Simulation summary

the aqueous cleavage of the Si-C bond of Si(OH)3-CH3 (a cluster model of a low-k organosilicate) by HF with H3O⁺, 3 further explicit waters, etchant at 1 mol/L, its parts already together, associative path
functional: DLPNO-CCSD(T)/CBS//B3LYP-D4 plus ωB97M-V/SMD solvation
remark: this method missed its lab check
Δ‡G at 25 °C (greatest increase from the reactants or any preceding local minimum): 165.7 kJ/mol
log10(k_Eyring/s⁻¹) per bond at 25 °C with 1 mol/L pre-associated etchant: -16.2

gas-phase reaction PEt2 → PEt + Et
functional: r2SCAN-D4//PBE0-D3(BJ)
bond dissociation enthalpy at 298 K: 256.5 kJ/mol

adlayer of MoCp on Mo/Si-terminated tetragonal MoSi2(110), simulation cell of 1.25 nm² in the surface plane
functional: r2SCAN+rVV10//rev-vdW-DF2
remark: not checked against measurements; at best metastable in rev-vdW-DF2
average formation energy per adsorbed species at 4.0 per square nanometre, referred to solid molybdenum and the gases CH4 and H2: 6.01 eV

α-Ga2O3, silicon atom occupying a gallium lattice site (Si_Ga)
functional: HSE06
remark: this method missed its lab check
highest stable charge state: 1 e
lowest stable charge state: 0.00 e